Task: estimate the r²SCAN+U result for a neutral Ti vacancy in Ba2LaTi3O9 [Cmmm] (site 4j at 0 0.17 0.5, Ti-rich).
Answer: formation energy 3.38 eV

Task: estimate the r2SCAN result for a neutral silver monovacancy (V_Ag) in Ag7Ca2 [Cmcm] (Wyckoff position 8g (0.25, 0.92, 0.25), Ag-rich limit).
Answer: formation energy 0.79 eV

Q: What does r²SCAN+rVV10 give for a neutral rubidium monovacancy (V_Rb) in Br6CaLaRb [P-31c] (Rb-rich conditions)?
A: The formation energy is 5.76 eV.

Task: estimate the r2SCAN result for a neutral Mg vacancy in CaMgZnF6 [P-31c] (Mg-rich).
Answer: formation energy 12.66 eV

Q: What does r2SCAN give for a neutral Pt vacancy in CaLaPtGe2 [C2/m] (Pt-rich)?
A: The formation energy is 2.33 eV.

Task: estimate the r2SCAN result for a neutral titanium monovacancy (V_Ti) in BaO9Ti4 [Pmmn] (in the titanium-rich limit, 4e position at fractional coordinates 0.25, 0.54, 0.69).
Answer: formation energy 12.15 eV

Q: What does r2SCAN give for a neutral O vacancy in Lu2Cu2O5 [Pna21] (site 4a at 0.12 0.33 0.16, O-rich)?
A: The formation energy is 3.31 eV.

Task: estimate the r2SCAN result for a neutral oxygen monovacancy (V_O) in Ca4O19Ru6 [I23] (Wyckoff position 2a at (0, 0, 0), O-rich limit).
Answer: formation energy 1.50 eV